According to r²SCAN molecular dynamics, the recoil ejection of AlF from the surface of initially unterminated α-Al₂O₃(0001) carrying O-to-2 F replacements at 7.3 per nm² (kick along the outward normal to the group AlF as a whole, which has 1 Al-O and 2 Al-F bonds to the surface and whose Al lies 0.88 Å below the highest atom, 1.37 nm² cell at 0 K, one trajectory after a recoil of 8.51 eV, the departing fragment being the kicked atoms with any ligands that hung on them, less any that have broken away) has an E_kin,n of the outgoing fragment at 8.84 fs of 6.90 eV, an E_kin,n of the outgoing fragment at 19.64 fs of 4.46 eV, an E_kin,n of the outgoing fragment at 33.35 fs of 2.09 eV, an E_kin,n of the outgoing fragment at 54.24 fs of 1.06 eV, an E_kin,n of the outgoing fragment at 77.17 fs of 0.95 eV and an E_kin,n of the outgoing fragment at 112.55 fs of 0.37 eV.
According to r²SCAN molecular dynamics, the recoil ejection of Hf from the surface of amorphous HfO₂ slab, bare before 2.5 HCl per nm² were added (kick along the outward normal to the Hf atom, which has 5 Hf-O and 2 Hf-Cl bonds to the surface and lies 1.56 Å below the highest atom, 1.19 nm² cell at 0 K, one trajectory after a recoil of 19.06 eV, the departing fragment being the kicked atoms with any ligands that hung on them, less any that have broken away) (remark: may be off, as the trajectory didn't conserve energy well; a learned potential made the glass) has an E_kin,n of the outgoing fragment at 131.8 fs of 1.15 eV, an E_kin,n of the outgoing fragment at 185.8 fs of 0.75 eV, an E_kin,n of the outgoing fragment at 230.8 fs of 2.11 eV, an E_kin,n of the outgoing fragment at 263.33 fs of 1.92 eV and an E_kin,n of the outgoing fragment at 305.67 fs of 0.73 eV.